{"compound": "gold(III) oxide", "space_group": "Fdd2", "method": "DFT-LDA", "remark": "doubtful: it includes the strain energy of another functional's geometry", "formation energy from the elements [eV per atom]": -0.26, "expt.": "formation enthalpy -12.98 kJ/mol (298 K)"}
{"compound": "KAg₂VO₄", "space_group": "I-42m", "method": "PBEsol+U", "hole eff. mass (directional harmonic avg.) [m0]": 1.248}
{"compound": "In₂Ga₆AsSe₇", "space_group": "P1", "system": "mid pair", "method": "HSE06+D3(BJ)", "remark": "doubtful: it includes the strain energy of another functional's geometry", "E(pair) − E(isolated defects) [eV]": -0.204}
{"compound": "VPt3S3Se5", "space_group": "Cm", "system": "N substituting for S (site 1 of 3), 16.7% N", "method": "rVV10", "near-Fermi-level density of states (DOS, window half-width ≈ 0.4 eV) [states/eV per atom]": 0.351, "degree of spin polarisation around EF [%]": 27.58, "net μ_spin per cell [μB]": 1.109, "highest spin magnetic moment among all atomic sites [μB]": 0.683}
{"compound": "In₄NAs₃", "space_group": "P2₁", "system": "lead substituting for indium (site 2 of 4), 1 out of 16", "method": "optB88-vdW", "remark": "doubtful: it includes the strain energy of another functional's geometry", "substitution energy E_sub [eV]": 0.31}
{"compound": "K₂TlFeO₄", "space_group": "I-4", "method": "rSCAN", "remark": "not the ground state", "net spin moment [μB per atom]": 0.62}
{"compound": "Zn2Cr3AlSe8", "space_group": "R-3m", "system": "neutral Cr interstitial, 28-atom cell", "method": "r2SCAN meta-GGA", "net μ_spin per cell [μB]": 23.93, "highest spin magnetic moment among all atomic sites [μB]": 3.903}
{"compound": "Ni₅Si", "system": "(010)-oriented slab, ~11 Å thick, outermost Ni replaced by Pt", "method": "DFT (PBEsol)", "average nearest-neighbour interatomic distance [Å]": 2.390, "z_max − z_min of the atomic positions [Å]": 10.34, "nearest-neighbour separation between a substitutional atom and the host film [Å]": 2.422}
{"compound": "SrLaCoH₆", "space_group": "F-43m", "system": "palladium substituting for cobalt, 1 out of 8", "method": "PBEsol+DMFT", "largest long-lived d-shell local moment in the paramagnetic state [μB]": 0.771, "max. d-shell μ_inst [μB]": 1.428}
{"compound": "Pb₂SnS₂Se", "space_group": "Pm", "system": "neutral lead vacancy defect (site 3 of 4), 24-atom supercell, referenced to the pure elements", "method": "DFT-LDA", "remark": "doubtful: it includes the strain energy of another functional's geometry", "defect formation energy [eV]": 2.31}
{"compound": "ordered CdS₀.₂₅Se₀.₅Te₀.₂₅(100)", "space_group": "I-42m", "system": "9.2 Å thick", "method": "DFT (PBEsol)", "remark": "doubtful: the cell's symmetry or starting geometry may have kept it from a lower structure", "specific surface energy [J m⁻²]": 0.68}
{"compound": "Cd₈La₂LiZn", "space_group": "Pmm2", "method": "r2SCAN meta-GGA", "remark": "doubtful: the cell and its end members may not have kept one structure", "E_mix (ref. Cd₄LaZn and Cd₄LaLi, both Pmma) [meV/atom]": 1.507}
{"compound": "ferberite (FeWO4)", "space_group": "P2/c", "method": "HSE06 hybrid DFT", "remark": "doubtful", "computed VBM–CBM gap [eV]": 1.84}
{"compound": "Ti2GeN", "space_group": "R-3m", "system": "(11-20) surface, 7.5 Å film", "method": "DFT (PBEsol)", "near-Fermi-level density of states (DOS, window half-width ≈ 0.2 eV) [states/eV per atom]": 0.695}
{"compound": "Ta5Nb3C4", "space_group": "Cm", "system": "neutral Nb vacancy (site 1 of 3), 36-atom cell", "method": "MS-PBEl", "near-Fermi-level density of states (DOS, window half-width ≈ 0.4 eV) [states/eV per atom]": 0.407}
{"compound": "Mg₅PdCu₄", "space_group": "P4/mmm", "method": "r2SCAN meta-GGA", "a [Å]": 3.128, "c [Å]": 15.66, "density [g/cm3]": 5.226, "average nearest-neighbour interatomic distance [Å]": 2.707, "shortest interatomic distance [Å]": 2.701}